Computed values

Task: estimate the DFT-HSE06 result for the H_{i}-C_{O} complex in monoclinic hafnium oxide (P2_1/c) (oxygen site having 3 hafnium neighbours, mean distance 2.08 Å, excess of spin-up over spin-down worth 0 μB at charge +1 and 1 μB at charge 0) (remark: it has rearranged away from the named sites; one charge is never the lowest (negative U)).
Answer: mass-weighted structural difference ΔQ = (Σ m_i ΔR_i²)^½ between charge states +1 and 0 5.83 amu^½ Å and ΔR_max between charge states +1 and 0 0.80 Å